{"compound": "Sc3CoAl4", "space_group": "Im-3m", "method": "r2SCAN", "density ρ [g cm⁻³]": 3.523, "average distance from each atom to its closest neighbor [Å]": 2.848, "unit-cell edge length a [Å]": 6.577, "mean bond length at the Sc site for 8-fold coordination [Å]": 2.848, "mean bond length at the Co site for 8-fold coordination [Å]": 2.848}
{"compound": "Al4GaInN3P3", "space_group": "Cm, no. 8", "method": "HSE06", "density ρ [g cm⁻³]": 3.757, "average distance from each atom to its closest neighbor [Å]": 2.044, "unit-cell edge length a [Å]": 18.52, "lattice constant b [Å]": 3.549, "lattice constant c [Å]": 5.749, "cell angle beta (conventional cell) [degrees]": 90.09}
{"compound": "ordered CdS0.5Te0.5", "space_group": "Cm, no. 8", "method": "PBEsol", "density ρ [g cm⁻³]": 6.660, "average distance from each atom to its closest neighbor [Å]": 2.689, "unit-cell edge length a [Å]": 7.332, "lattice constant b [Å]": 3.916, "lattice constant c [Å]": 7.262, "cell angle beta (conventional cell) [degrees]": 113.1}
{"compound": "zirconium titanium tin sulfide ZrTiSnS6", "space_group": "P3m1, no. 156", "method": "r2SCAN+D3(BJ)", "density ρ [g cm⁻³]": 3.839, "average distance from each atom to its closest neighbor [Å]": 2.519, "unit-cell edge length a [Å]": 3.588, "lattice constant c [Å]": 17.47, "mean S-site bond distance (CN = 3) [Å]": 2.519}